Computed values

DFT (LDA) run on TaPt8 (space group #139), (001) facet, 3.9 Å film finished: work function = 5.81 eV
DFT (PBEsol) run on Pd4AuIn (space group #12), (100) facet, 16.8 Å film finished: work function = 4.62 eV
r2SCAN+SOC run on Nb6WRh (space group #139), (100) facet, 4.6 Å film finished: work function = 4.33 eV
DFT (r2SCAN) run on Ti2FePt (space group #123), (110) facet, 10.1 Å film finished: work function = 4.29 eV
DFT (PBEsol) run on silver aluminum selenide (space group #166), (10-10) facet, 4.3 Å film (remark: doubtful) finished: work function = 5.21 eV
MS0 run on PtPd4Bi (space group #12), (100) facet, 9.3 Å film finished: work function = 4.81 eV
vdW-DF3-opt1 run on La3N2S (space group P-3m1), (11-20) surface, 5.7 Å film finished: work function = 2.52 eV
DFT (r2SCAN) run on Ir2Co (space group #12), (100) facet, 4.7 Å film finished: work function = 5.04 eV
r2SCAN+SOC run on AuAg8 (space group #139), (110) facet, 6.1 Å film finished: work function = 4.24 eV
DFT (r2SCAN) run on FePt2Au, slab cut parallel to the (11-20) plane, about 8 Å thick, with Cu for the outermost Au finished: work function = 4.75 eV
vdW-DF2 run on NbW2Mo8 (space group C2/m), (001) surface, 11.9 Å film finished: work function = 4.34 eV
HISS run on Ni3Bi2Te2, slab cut parallel to the (001) plane, about 12 Å thick (on the ordered crystal's own axes), with P for the outermost Bi finished: work function = 5.12 eV
DFT (PBEsol) run on AuCrTe2 (space group #166), (11-20) facet, 9.9 Å film finished: work function = 4.94 eV
DFT (PBEsol) run on Co5Al (space group #189), (10-10) facet, 3.7 Å film finished: work function = 4.56 eV
v2-sregTM run on Ir2In3, slab cut parallel to the (0001) plane, about 11 Å thick, with Zn for the outermost In finished: work function = 4.38 eV
vdW-DF2 run on YZr4Ru5 (space group P4/mmm), (110) surface, 9.2 Å film finished: work function = 3.73 eV